Computed values

| compound | symmetry | case | theory | root-mean-square displacement of Cu along one axis at 0 K by r2SCAN [Å] | root-mean-square displacement of Cu along one axis at 298 K by r2SCAN [Å] |
|---|---|---|---|---|---|
| Ba6SrCuSn8O24 | Amm2 | element: Cu | harmonic phonons (r2SCAN, with PBEsol+U's Born charges) | 0.0401 | 0.074 |